With r²SCAN, we obtain for monoclinic Pt8Ga2Sb [C2/m] a gallium electric field gradient (V_zz) of 5.45 ×10²¹ V/m², an EFG asymmetry parameter η at the Ga site of 0.00, a Ga quadrupolar coupling magnitude of 22.6 MHz, a max. NQR freq. (Ga) of 11.3 MHz, an antimony electric field gradient (V_zz) of 21.0 ×10²¹ V/m² and an EFG asymmetry parameter η at the Sb site of 0.85. With r²SCAN, we obtain for Sc2V3Si4 [P21/c] a ΔE_f of -0.8 eV per atom. With r²SCAN, we obtain for LiPuO2 [P21/c] a hole band mass in a direction inclined at 18° to [001] of 14 m0. With r2SCAN+rVV10, we obtain for Ca2SnS4 [Pnma] a Sn 5s PDOS per atom integrated over occupied states of 1.1, an occupied Sn 5s band centre relative to the VBM of -7.87 eV, a Sn 5p PDOS per atom integrated over occupied states of 2.0, a S 3p PDOS per atom integrated over occupied states of 5.0 and an occupied S 3p band centre relative to the VBM of -1.41 eV. Calculations on rhombohedral Co3Ge2 [R-3m] with r²SCAN yield a G of 83.2 GPa, a Young's modulus (Y) of 211 GPa, a Poisson coefficient of 0.27, a mass density of 8.24 g cm⁻³, a bulk modulus of 151 GPa and an A^U of 0.16. Calculations on monoclinic Pb4Zr3TiO12 [Cm] with r2SCAN shifted to the HSE06 gap yield a refractive index for 589 nm light polarised at an angle of 41° to the a-axis of 2.36, a n_b(589 nm) of 2.42 and a refractive index at 589 nm at 42° to the c axis of 2.43. Calculations on cubic Rb2NaEuCl6 [Fm-3m] with r2SCAN+rVV10 yield a Eu atomic magnetic moment μ(Eu) of 6.10 Bohr magnetons and a Cl atomic magnetic moment μ(Cl) of -0.03 Bohr magnetons. With r2SCAN+U, we obtain for tetragonal Mg14CoMnO16 [P4/mmm] a magnetic moment of 0.0 μB per atom. Calculations on orthorhombic ZrPdGa2 [Cmcm] with r²SCAN yield a Pd quadrupolar coupling magnitude of 77.1 MHz, a max. NQR freq. (Pd) of 22.9 MHz, a gallium electric field gradient (V_zz) of 3.47 ×10²¹ V/m², an EFG asymmetry parameter η at the Ga site of 0.44, a Ga quadrupolar coupling magnitude of 14.4 MHz and a max. NQR freq. (Ga) of 7.41 MHz. Calculations on Pb3RuO7 [Cmmm] with r²SCAN yield a Pb 6s contribution to N(E_F) in states per eV per Pb atom of 0.11, a Pb 6p contribution to N(E_F) in states per eV per Pb atom of 0.024, a Ru 4d contribution to N(E_F) in states per eV per Ru atom of 0.64 and an O 2p contribution to N(E_F) in states per eV per O atom of 0.11. Calculations on hexagonal Hf7Pt3 [P6_3mc] with r²SCAN yield a shortest Hf–Pt distance of 2.67 Å. Calculations on TaS2 [C2/m] with r2SCAN+rVV10 yield a Ta 5d contribution to N(E_F) in states per eV per Ta atom of 0.79 and a S 3p contribution to N(E_F) in states per eV per S atom of 0.15. With r²SCAN, we obtain for monoclinic Sr3AlN3 [P2_1/c] a density of states effective mass for electrons of 0.30 m0, a N_c at 300 K of 4.2e+18 cm^-3, an energy difference between the first and second conduction bands of 0.38 eV, a hole effective mass m_h* of 3.1 m0, a hole density-of-states effective mass of 5.5 m0 and an effective density of states for holes at T = 300 K of 3.3e+20 cm^-3. Calculations on monoclinic Y2Hf4In3N3 [C2/c] with r²SCAN yield a density of electronic states at ε_F of 0.31 per eV per atom. With HSE, we obtain for tetragonal ordered Rb0.75K0.25O2 [I-42m] a computed E_g of 2.6 eV. Calculations on monoclinic Y2PtGe [P2_1/m] with r²SCAN yield an imaginary part of the interband dielectric function at 3 eV of 8.4 and an imaginary part of the interband dielectric function at 5 eV of 9.8. With r²SCAN, we obtain for orthorhombic Ag6ZnSn [Amm2] an average interband ε₂ between 800 and 2500 nm of 40. With r²SCAN, we obtain for tetragonal SrPdPtGe2 [I-4m2] a bulk resistivity times mean free path along the axis where the product is largest of 15.1 ×10⁻¹⁶ Ω m². With r²SCAN, we obtain for rhombohedral Rb2Pd3PtO6 [R-3m] an E(VB) − E(VB−1) of 0.00 eV. With r²SCAN, we obtain for monoclinic Ti8V2Co [C2/m] a Co quadrupolar coupling magnitude of 13.5 MHz and a max. NQR freq. (Co) of 2.81 MHz. With r²SCAN, we obtain for Tm-124 (Ba2TmCu4O8) a stiffness coefficient c11 of 295 GPa, a stiffness coefficient c12 of 77.4 GPa, a stiffness coefficient c13 of 115 GPa, a stiffness coefficient c22 of 150 GPa, a stiffness coefficient c23 of 55.5 GPa and a stiffness coefficient c33 of 204 GPa. With r2SCAN+U, we obtain for trigonal NaTlNiF6 [P-31c] a sodium electric field gradient (V_zz) of 0.27 ×10²¹ V/m², an EFG asymmetry parameter η at the Na site of 0.00, a Na quadrupolar coupling magnitude of 0.673 MHz, a max. NQR freq. (Na) of 0.336 MHz, a thallium electric field gradient (V_zz) of 15.4 ×10²¹ V/m² and an EFG asymmetry parameter η at the Tl site of 0.00. Calculations on tetragonal CaAuZn2Si [I4mm] with r²SCAN yield a bulk resistivity times mean free path along the axis where the product is largest of 16.9 ×10⁻¹⁶ Ω m². Calculations on monoclinic C4H4N4O2Zn [P2_1/c] with r2SCAN with spin–orbit coupling yield a spin-orbit-induced spin splitting in the valence band of 0.00 meV, a VB spin-splitting coefficient α of 0.00 eV Å, a conduction-band spin splitting Δ_c of 0.00 meV and a coefficient α of the linear-in-k spin splitting in the conduction band of 0.00 eV Å.